Calculations on the (010) face of monoclinic In2GaP2As (space group #8) (6.1 Å thick film) with PBEsol yield an E_vac − E_CBM of 4.70 eV.

With r2SCAN+rVV10, we obtain for a free-standing 2D crystal of rhombohedral InSbGeTe4 (space group #160) (1-layer) (remark: doubtful) an E_vac − E_CBM of 4.38 eV.

With PBEsol, we obtain for a sheet of ZrSSe (remark: doubtful) an E_vac − E_CBM of 5.18 eV.

With rVV10, we obtain for a free-standing 2D crystal of monoclinic Cd2SnBr6 (space group #12) (1-layer) an E_vac − E_CBM of 4.10 eV.

Calculations on the (100) face of tetragonal B5N4P (space group #82) (12.1 Å thick film) with r2SCAN+D4 yield an E_vac − E_CBM of 4.48 eV.

Calculations on the (11-20) surface of K2SiH6 (space group P-3m1) (5.3 Å film) with PBEsol yield an E_vac − E_CBM of 2.11 eV.

With TPSS, we obtain for the (100) face of orthorhombic Al3PAs2 (space group #36) (11.9 Å thick film) an E_vac − E_CBM of 3.79 eV.

Calculations on the (010) face of orthorhombic KNaPdS2 (space group #36) (22.0 Å thick film) with HISS yield an E_vac − E_CBM of 2.86 eV.

Calculations on the (101) face of tetragonal K2MnCl4Br2 (space group #139) (5.7 Å thick film) with r2SCAN yield an E_vac − E_CBM of 5.58 eV.

Calculations on a free-standing 2D crystal of trigonal InSbSSe2 (space group #156) (2 ML) with LDA (remark: doubtful) yield an E_vac − E_CBM of 4.45 eV.

Calculations on a substitutional germanium impurity at the tin site (GeSn) in a sheet of SnPtO4 (16.7% Ge substitution) with r2SCAN yield an E_vac − E_CBM of 5.25 eV.

Calculations on the (100) face of orthorhombic MgZnS2 (space group #62) (9.4 Å thick film) with PBEsol yield an E_vac − E_CBM of 3.51 eV.

Calculations on a free-standing 2D crystal of monoclinic V2CdCl6 (space group #12) (2 ML) with rVV10 (remark: not the ground state) yield an E_vac − E_CBM of 4.03 eV.

Calculations on the (110) face of tetragonal BeH2 (space group #122) (13.9 Å thick film) with PBEsol yield an E_vac − E_CBM of 3.90 eV.

With HSE06, we obtain for the (110) face of monoclinic AuO (space group #14) (10.9 Å thick film) an E_vac − E_CBM of 6.42 eV.

Calculations on the (110) face of tetragonal Hf2FePtSb2 (space group #122) (6.6 Å thick film) with r2SCAN (remark: doubtful) yield an E_vac − E_CBM of 4.08 eV.

Calculations on the (100) surface of CdHg4STe4 (space group Imm2) (9.0 Å film) with GAM yield an E_vac − E_CBM of 4.17 eV.

Calculations on the (11-20) face of hexagonal CaCdPH (space group #186) (4.2 Å thick film) with PBEsol yield an E_vac − E_CBM of 2.67 eV.

Calculations on the (010) face of orthorhombic MgVO3 (space group #63) (20.3 Å thick film) with HSE12s yield an E_vac − E_CBM of 3.07 eV.

With PBEsol, we obtain for the (100) surface of Ag2ZnSiO4 (space group I-4) (4.9 Å film) an E_vac − E_CBM of 3.92 eV.

Calculations on the (010) face of monoclinic InAlTe3 (space group #9) (12.9 Å thick film) with TASK yield an E_vac − E_CBM of 3.83 eV.

With HSE06, we obtain for the (010) face of monoclinic Mg2Zn2Se3Te (space group #8) (10.4 Å thick film) an E_vac − E_CBM of 3.29 eV.

With PBEsol, we obtain for the (100) face of orthorhombic Ba2HgSb2 (space group #36) (9.7 Å thick film) an E_vac − E_CBM of 2.81 eV.

With LDA, we obtain for the (110) surface of ZnSnBi2 (space group I-42d) (4.6 Å film) an E_vac − E_CBM of 4.34 eV.

Calculations on a (100) film of BiAlO3 (about 8 Å thick (on the ordered crystal's own axes), with Sc for the outermost Bi) with PBEsol yield an E_vac − E_CBM of 3.29 eV.

With HSE06, we obtain for the (010) face of monoclinic B4PAs2Sb (space group #8) (8.5 Å thick film) an E_vac − E_CBM of 4.52 eV.

Calculations on the (010) face of orthorhombic In2GaP2Sb (space group #44) (6.3 Å thick film) with vdW-DF-C09 yield an E_vac − E_CBM of 4.27 eV.

With r2SCAN, we obtain for the (010) face of orthorhombic Ag2SiSeTe2 (space group #36) (3.7 Å thick film) an E_vac − E_CBM of 3.66 eV.

Calculations on the (110) face of orthorhombic CsUAuTe3 (space group #63) (4.2 Å thick film) with PBEsol yield an E_vac − E_CBM of 3.52 eV.

Calculations on the (11-20) face of rhombohedral KUF6 (space group #148) (3.8 Å thick film) with HISS yield an E_vac − E_CBM of 3.75 eV.

Calculations on the (001) face of monoclinic Ba2NbN3 (space group #15) (6.6 Å thick film) with PBEsol yield an E_vac − E_CBM of 1.68 eV.

Calculations on the (10-10) face of rhombohedral CdSn3Se4 (space group #166) (6.0 Å thick film) with HISS yield an E_vac − E_CBM of 4.68 eV.